## HfSSe, nanosheet, uniaxial strain of -0.8% parallel to the shortest primitive vector
LDA results
E_vac − E_VBM: 5.80 eV

## Sn4Te3Se, nanosheet
PBE results
E_vac − E_VBM: 4.20 eV